Calculated properties

Calculations on the band of the rock of SiH3 bonded to Si (2 modes per cell) at the reacting site after the step SiH4(g) → SiH3* + H* (at two neighbouring top atoms (bare Si and bare Si)) on otherwise H-covered Si(111) (1.2 nm² cell) with r2SCAN+rVV10 (remark: not checked against measurements; this method's intensities are noisy on Si and Ge, and weak ones by twofold or more; the product may have lower forms) yield an infrared intensity (per cell, field normal to the surface) of 0.1 km/mol. With PBEsol, we obtain for the band of the rock of CH3 bonded to N (mixed with the rock of CH3 bonded to C; the lower in wavenumber of 2 such; 4 modes per cell) at the reacting site before the step O-H* + O-Hf(NEtMe)3* → (O)2Hf(NEtMe)2* + HNEtMe (earlier: Hf(NEtMe)4 binds at O-H and loses NEtMe as HNEtMe) on SiO2 (amorphous, surface OH: 4.1 nm⁻²) (A_cell = 1.5 nm²) (remark: not checked against measurements; one small patch, and a learned potential made the glass; rough, from few k-points) an infrared intensity (per cell, summed over both in-plane directions) of 9.8 km/mol.